First-principles data

Crystal	Space group	Method	Result
TlLu3V4O16	P-4m2	the study of doping limits (r²SCAN, against HSE06's band edges)	EF − EV at the p-type doping limit 0.97 eV; EC − EF at the n-type doping limit 0.40 eV
Ca3In4Ga2As6	C2/m	the study of doping limits (r²SCAN, against HSE06's band edges)	EF − EV at the p-type doping limit -1.18 eV; EC − EF at the n-type doping limit -0.15 eV
thallium(I) orthovanadate	P6_3	the study of doping limits (r²SCAN, against HSE06's band edges)	EF − EV at the p-type doping limit 0.53 eV
lanthanum oxyselenide	P-3m1	the study of doping limits (r²SCAN, against HSE06's band edges)	EF − EV at the p-type doping limit -0.01 eV; EC − EF at the n-type doping limit -0.36 eV
AsMgRb	P4/nmm	the study of doping limits (r²SCAN, against HSE06's band edges)	EF − EV at the p-type doping limit -0.49 eV; EC − EF at the n-type doping limit -0.40 eV
Ga2GeSiTe2	R3m	the study of doping limits (r²SCAN+rVV10, against HSE06's band edges)	EF − EV at the p-type doping limit -0.82 eV; EC − EF at the n-type doping limit 0.26 eV
K2PdSiTe4	I4/mcm	the study of doping limits (r²SCAN+rVV10, against HSE06's band edges)	EF − EV at the p-type doping limit -0.33 eV; EC − EF at the n-type doping limit 0.33 eV
Ga7InMg3Te16Zn	P-4	the study of doping limits (r²SCAN, against HSE06's band edges)	EF − EV at the p-type doping limit 0.83 eV; EC − EF at the n-type doping limit 0.51 eV; doping limit (lesser of n-type and p-type) 0.51 eV